First-principles data

DFT-r2SCAN predicts that LiTa12O12 (space group Im-3m, cubic) has a formation energy of -2.07 eV/atom. DFT-r2SCAN predicts that the Zr2VCrAs2(010) surface (space group Pmc2_1, orthorhombic) has a workfunction of 3.55 eV. DFT-r2SCAN predicts that CrGe2 (space group P4/mmm, tetragonal) has a bulk modulus B0 of 109 GPa. DFT-r2SCAN predicts that BaLa5Ir3 (space group P2_1/m, monoclinic) has a calculated density of 7.34 g/cc, a signed distance to the hull of all other phases (positive above) of 9 meV per atom, a cohesive energy Ec of 5.42 eV/atom and a total DOS at the Fermi energy of 0.66 per eV per atom. DFT-r2SCAN gives SrTa2H7 (space group I41md) a calculated density of 8.37 g/cc, a signed distance to the hull of all other phases (positive above) of 32 meV per atom, a cohesive energy Ec of 3.73 eV/atom and a total DOS at the Fermi energy of 0.17 per eV per atom. r2SCAN+U gives Mg3V4(PO4)6 (space group P-1, triclinic) a calculated density of 3.45 g/cc and a signed distance to the hull of all other phases (positive above) of -5 meV per atom. DFT-r2SCAN gives Ba4CuInBi4 (space group P21) a calculated band gap of 0.00 eV. r2SCAN+rVV10 gives CuSi2N3 (space group Cmc2_1, orthorhombic) a net spin moment of 0.00 Bohr magnetons per atom. DFT-HSE06 gives SrCrO2 (space group Cmcm, orthorhombic) a calculated smallest direct band-gap energy Eg,dir of 3.03 eV. r2SCAN+rVV10 predicts that AlNbIrTe5 (space group P2_1/m, monoclinic) has a formation energy of -0.41 eV/atom. DFT-r2SCAN gives AlWO4 (space group I4_1md, tetragonal) a formation energy of -2.62 eV/atom. DFT-r2SCAN gives the (201) surface of Mn4GaGe (space group P4/nmm) a workfunction of 4.03 eV. r2SCAN+U predicts that Ba2Co6Pt3O14 (space group R-3m, rhombohedral) has a volume of 12.5 Å³/atom. DFT-HSE06 gives Cs4CdSbAs (space group R3m, rhombohedral) a calculated band gap of 1.19 eV. DFT-r2SCAN predicts that Sc2Ti3N6 (space group C2/m, monoclinic) has a bulk modulus B0 of 211 GPa. r2SCAN+rVV10 predicts that AgAuRu2Se5 (space group Pca21) has a formation energy of -0.32 eV/atom. DFT-r2SCAN gives Sr5CoP4 (space group P2_1, monoclinic) a formation energy of -1.02 eV/atom. DFT-r2SCAN gives Co3NiSn2 (space group P-3, trigonal) a volume of 15.5 Å³/atom. r2SCAN+rVV10 predicts that LaSnTaO6 (space group P312, trigonal) has a calculated density of 6.98 g/cc, a signed distance to the hull of all other phases (positive above) of 80 meV per atom and a cohesive energy Ec of 6.63 eV/atom. HSE06 fit to orders gives Cr2SeSI2 (space group P2_1/m, monoclinic) (transition: Curie) a MFA Curie temperature from a fit to magnetic orderings calculated with HSE06 of 310 K, a θCW (HSE06, fit to magnetic configurations) of 309 K, a magnon bandwidth from HSE06 energy mapping of 79 meV and a Dsw (HSE06 energy mapping) of 90 meV Å². r2SCAN+rVV10 predicts that Pt3P7 (space group P1) has a net spin moment of 0.00 Bohr magnetons per atom. r2SCAN+rVV10 gives BiMnRhSe4 (space group R3m) a net spin moment of 0.00 Bohr magnetons per atom. r2SCAN+rVV10 predicts that Ga2MoSe6 (space group P2_1/c, monoclinic) has a formation energy of -0.59 eV/atom. r2SCAN+U gives copper(II) gallate (space group Pmma, orthorhombic) a volume of 10.3 Å³/atom. DFT-r2SCAN predicts that orthorhombic cobalt monophosphide has a bulk modulus B0 of 200 GPa. r2SCAN+rVV10 gives the copper magnesium tin sulfide(101) surface (space group Pm, monoclinic) a specific surface energy of 0.60 J m-2. DFT-r2SCAN predicts that Mn2CoGeC (space group P4/mmm, tetragonal) has a largest atom-resolved magnetic moment of 2.92 μB, a saturation magnetic polarisation Js of 0.00 T and an abs((N_↑ − N_↓)/(N_↑ + N_↓)) at EF of 0.00 %. DFT-r2SCAN gives KCo3Ru4O12 (space group P-1, triclinic) (no spin) a calculated density of 6.31 g/cc, a cohesive energy Ec of 4.81 eV/atom and a total DOS at the Fermi energy of 0.631 per eV per atom. DFT-r2SCAN gives Sr2Fe2AsO3 (space group P4/nmm, tetragonal) a formation energy of -1.97 eV/atom. the RPA on formation and cohesion (on r2SCAN's orbitals) predicts that yttrium monoaluminate (space group Pnma, orthorhombic) has an ACFDT-RPA formation energy of -3.71 eV/atom and a RPA cohesive energy of 6.68 eV/atom. In experiments on YAlO3 (Pnma), the formation enthalpy is -1813.4 kJ/mol, or -3.7589 eV/atom (perovskite, 298 K). r2SCAN+DMFT at 600 K with a fixed double counting, paramagnetic gives TiNbMn2Ge2 (space group P-62m, hexagonal) (double counting: fixed, bands: r2scan, kelvin: 600) a charge gap of the paramagnetic DMFT solution of 0.0 eV, a largest long-time local moment (z component, paramagnetic DMFT) of 1.29 μB and a largest DMFT instantaneous on-site magnetic moment (z component) of 2.37 μB. DFT-r2SCAN gives TiTaFe4SnGe (space group P4/mmm, tetragonal) a formation energy of -0.11 eV/atom.